DFT results

Formula, Space group, Case, Functional, Remark, Result
Zr4V3N7, R3m, -, r²SCAN+rVV10, -, density of states within about 0.4 eV of the Fermi level 0.540 states/eV per atom
Ru2NiAg, Cmmm, -, DFT (PBEsol), -, density of states within about 0.4 eV of the Fermi level 1.424 states/eV per atom
TiAu4, C2/m, -, HISS, -, density of states within about 0.4 eV of the Fermi level 0.419 states/eV per atom
Ba2SrAg, Pnma, -, DFT (LDA), -, density of states within about 0.4 eV of the Fermi level 1.209 states/eV per atom
Hf3VFe8, R3m, "neutral Hf vacancy (next to 12 Fe, 1 Hf and 3 V), 36-atom cell", DFT (r2SCAN), doubtful, density of states within about 0.4 eV of the Fermi level 0.582 states/eV per atom; spin polarisation near the Fermi level -19.61 %; net spin moment of the cell 41.03 μB; largest spin moment on one atom 2.541 μB
YZr4O9, P1, "neutral O vacancy (site 2 of 9), 28-atom cell", DFT (PBEsol), -, density of states within about 0.4 eV of the Fermi level 0.178 states/eV per atom
ordered SnS1.5Te0.5, P3m1, -, HSE06+D3(BJ), -, density of states within about 0.4 eV of the Fermi level 0.141 states/eV per atom
Ca2Al3Si4, P2_1, "Mg incorporated on the Ca sublattice (site 1 of 2), 1 in 8", DFT (LDA), -, density of states within about 0.4 eV of the Fermi level 0.357 states/eV per atom
Ga4N3As, Cm, -, r²SCAN+SOC, -, density of states within about 0.4 eV of the Fermi level 0.053 states/eV per atom
Pt6AuIn, P4/mmm, "Ag incorporated on the Pt sublattice (next to 4 Au and 8 Pt), 1 in 24", hybrid DFT (HSE06), -, density of states within about 0.4 eV of the Fermi level 0.608 states/eV per atom
Y8GeSe3S3, R-3m, "neutral interstitial S, 30-atom cell", MGGAC, -, density of states within about 0.4 eV of the Fermi level 0.375 states/eV per atom
cubic titanium trialuminide, -, "Ge incorporated on the Al sublattice, 1 in 24", HSEsol, -, density of states within about 0.4 eV of the Fermi level 0.444 states/eV per atom